First-principles data

SnHgCO (space group R3m), (11-20) surface, 7.2 Å thick film / GGA-PBE / surface energy per unit area: 0.9 J m⁻²
ZrTi5N6 (space group C2/m), (010) surface, 13.7 Å film / GGA-PBE / surface energy per unit area: 2.7 J m⁻²
Ga2AsSb (space group R3m), (11-20) surface, 10.4 Å thick film / GGA-PBEsol / surface energy per unit area: 0.6 J m⁻²
monoclinic GaAlO3 (space group C2/m), (110) surface, 8.7 Å film / GGA-PBE (remark: doubtful: it includes the strain energy of another functional's geometry) / surface energy per unit area: 1.6 J m⁻²
Sn2PbO3 (space group P2_1/m), (010) surface, 7.9 Å thick film / PBE+D3(BJ) (remark: doubtful: it includes the strain energy of another functional's geometry) / surface energy per unit area: 0.6 J m⁻²
CsCl-type CoSi (space group Pm-3m), (110) surface, 11.7 Å film / GGA-PBE (remark: doubtful: it includes the strain energy of another functional's geometry) / surface energy per unit area: 0.7 J m⁻²
ZnHg2Cd2Te5 (space group R3m), (11-20) surface, 4.6 Å thick film / DFT-LDA (remark: doubtful: it includes the strain energy of another functional's geometry) / surface energy per unit area: 0.3 J m⁻²
GaTh2 (space group I4/mcm), (100) surface, 11.2 Å thick film / PET-MAD-S 1.6 (machine-learned potential) / surface energy per unit area: 1.5 J m⁻²
In4AlP3As2 (space group R3m), (11-20) surface, 4.2 Å film / GGA-PBEsol / surface energy per unit area: 0.5 J m⁻²
NbTiGe2 (space group Cmmm), (010) surface, 7.0 Å thick film / r²SCAN (remark: doubtful: it includes the strain energy of another functional's geometry) / surface energy per unit area: 1.1 J m⁻²
ZrTiSiGe (space group P21/m), (010) surface, 5.6 Å film / GGA-PBE (remark: doubtful: it includes the strain energy of another functional's geometry) / surface energy per unit area: 1.6 J m⁻²
Mg3SSeTe (space group Imm2), (100) surface, 4.3 Å thick film / PET-MAD-S 1.6 (machine-learned potential) (remark: doubtful: the cells may differ in a second way, such as a distortion that only some of them made, so their differences needn't come from the stated change) / surface energy per unit area: 0.4 J m⁻²